DFT results

HISS run on Cu8Sn (No. 139), (001) face, 5.6 Å film finished: electronic density of states near the Fermi level (within about 0.2 eV) = 0.260 states/eV per atom
HISS run on HgIn4As4Se (No. 160), (11-20) face, 8.6 Å film finished: computed band-gap energy = 1.74 eV
WC run on Na3VBr6 (No. 5), neutral vacancy on the bromine sublattice (site 2 of 3), 30-atom cell finished: net magnetic moment of the simulation cell (spin only) = 7 μ_B, maximum local spin moment = 2.341 μ_B
GGA-PBEsol run on HfNbWC3 (No. 156) finished: softest optical mode frequency at q = 0 (negative if unstable) = 100.8 1/cm